First-principles data

formula; symmetry; method; mean nearest-neighbour distance of Te [Å]
BeCd₃Te₂Se₂; Cmm2, #35; HSE06 hybrid DFT; 2.484